DFT results

orthorhombic SnIn2Rh3Y3 (Amm2) by r2SCAN → interband ε2 (3 eV) 13, interband ε2 (5 eV) 7.8
SrPdIn2Si (I4mm) by r2SCAN → interband ε2 (0.5 eV) 19, interband ε2 (0.75 eV) 10, interband ε2 (1 eV) 8.0, interband ε2 (1.25 eV) 11, interband ε2 (1.5 eV) 16, interband ε2 (2 eV) 26